compound & case & theory & remark & result \\
\hline
amorphous Ga-Zn oxide (Ga:Zn = 1:2) & Zn atom (bonded to 4 O; 2.44 Å from the defect) at an O vacancy holding two H (charge +2; as one H on metal and a hydroxyl; the missing O was bonded to 1 Ga and 3 Zn; nearest metals Ga at 1.7 Å, Zn at 2.1 Å, Zn at 2.3 Å, Zn at 2.9 Å and Ga at 3.4 Å) & HSE06 on r2SCAN geometries & such values missed their lab check; a learned potential made the glass; the sign means little, as η is near 1 & zinc-67 quadrupolar coupling C_Q -20.9 MHz \\
interstitial N at the coincidence interface of Si-terminated CoSi2(111) with two sheets of graphene & solute coverage of one atom per 1.10 nm², surface unit cells matched 3:7, relative rotation 10.9°, 0.1% and 0.1% strain on graphene & r2SCAN+rVV10 & not checked against measurements; an idealized interface, with no sites tried inside the graphene & free-surface segregation energy from its most stable form, which pushes one Co off its site into an interstice, in bulk CoSi2 (negative if bound) (solute on the graphene fracture surface) 3.23 eV \\
amorphous oxide with a metal composition of In:Ga:Zn = 1:1:4 & Zn atom (bonded to 4 O; 3.07 Å from the defect) at interstitial H (charge +1; as a hydroxyl; nearest metals Zn at 2.3 Å, Ga at 2.4 Å, Zn at 2.5 Å, Ga at 2.6 Å and Zn at 3.1 Å) & HSE06 on r2SCAN geometries & such values missed their lab check; a learned potential made the glass; includes a lasting rearrangement of the glass & zinc-67 quadrupolar coupling C_Q -11.5 MHz \\
baddeleyite-type hafnia & substitutional Pd impurity at the Hf site, defect charge -1, electron spin 1/2, point symmetry ~C1 & HSE & - & N↑ − N↓ summed over all Hf atoms 0.02 electrons; N↑ − N↓ summed over all O atoms 0.32 electrons; N↑ − N↓ summed over all Pd atoms 0.66 electrons \\